DFT results

crystal, space group, functional, result
Sr3AsI3, P21/m, r2SCAN+rVV10, average Sr Bader charge 1.48 e; average As Bader charge -2.03 e; average I Bader charge -0.80 e
Sr6Ca2CoFe7O24, Cmm2, r2SCAN+U, Bader volume averaged over Sr sites 15.0 Å3; Bader volume averaged over Ca sites 12.0 Å3; Bader volume averaged over Co sites 6.8 Å3; Bader volume averaged over Fe sites 6.6 Å3; Bader volume averaged over O sites 11.8 Å3
Cu₂NiF₉, No. 5, r2SCAN+U, magnetization M 0.00 μB per atom
Na₃Sr₂TaO₆, No. 12, r2SCAN, conduction-band density-of-states effective mass 0.53 m₀; effective density of states in the conduction band at 300 K 9.8e+18 cm⁻³; gap to the next-higher conduction band 1.00 eV; hole effective mass mp* 4.7 m₀; DOS effective mass m*_DOS (holes) 11 m₀; effective density of states in the valence band at 300 K 8.7e+20 cm⁻³